Computed values

Ge3MoN4 in P-1 by r2SCAN+rVV10 => magnetic moment 0.00 μ_B/atom
Mn4Rh2IrGa in I-4m2 by r2SCAN meta-GGA => magnetic moment 0.00 μ_B/atom
Ti2ZnBaN4 in Pmma by r2SCAN meta-GGA => magnetic moment 0.00 μ_B/atom
anticotunnite Li2O by r2SCAN meta-GGA => magnetic moment 0.00 μ_B/atom
MoPbO4 in P2/c by r2SCAN meta-GGA => magnetic moment 0.00 μ_B/atom
Al3Co4Mn in Pmmm by r2SCAN meta-GGA (remark: the magnetic order is undecided) => magnetic moment 0.58 μ_B/atom
SmK3Sb2 in Ia-3 by r2SCAN+rVV10 (remark: 4f moments left out) => magnetic moment 0.00 μ_B/atom
CoLaSr2O5 in Pna2_1 by r2SCAN+U => magnetic moment 0.00 μ_B/atom
BeGeO3 in Cmcm by r2SCAN meta-GGA => magnetic moment 0.00 μ_B/atom
CuAg2SbO4 in P-1 by r2SCAN+rVV10 => magnetic moment 0.08 μ_B/atom
SiB2O5 in R32 by r2SCAN+rVV10 => magnetic moment 0.00 μ_B/atom
Mn3CdS4 in P3m1 by r2SCAN+rVV10 => magnetic moment 0.00 μ_B/atom